According to r²SCAN, Ga(NH2)F2 (Cc, No. 9) has a magnetic moment of 0.00 μB per atom.

According to r²SCAN, LiCa2CeSeS3 (Cmcm, No. 63) (remark: the magnetic order is undecided) has a magnetic moment of 0.00 μB per atom.

According to r²SCAN, CaAgGe (Pnma, No. 62) has a magnetic moment of 0.00 μB per atom.

At the GGA-PBEsol level, Ti5Nb3SnO (C2221, No. 20) shows a magnetic moment of 0.00 μB per atom.

At the r²SCAN level, Sc3GeS2 (I4/mmm) shows a magnetic moment of 0.00 μB per atom.

According to r²SCAN, Ca5Sn2As6 (Pbam, No. 55) has a magnetic moment of 0.00 μB per atom.

According to r2SCAN+rVV10, HgGaIO6 (P-31c, No. 163) has a magnetic moment of 0.00 μB per atom.

According to r²SCAN, KZr3P2S2 (R-3m, No. 166) has a magnetic moment of 0.00 μB per atom.

At the r2SCAN+rVV10 level, La5Bi2O12 (C2/m) shows a magnetic moment of 0.00 μB per atom.

At the r²SCAN level, BiAlO3 (I4/m) shows a magnetic moment of 0.00 μB per atom.

At the r²SCAN level, ordered Hf0.5Zr0.5Os2Si (P4/mmm, No. 123) shows a magnetic moment of 0.00 μB per atom.

At the r²SCAN level, Sr4Zn2Ta2O11 (Cm) shows a magnetic moment of 0.00 μB per atom.